- Hg3 Mg1 S4 (P-43m, #215): DFT-r2SCAN electron effective mass 0.10 electron masses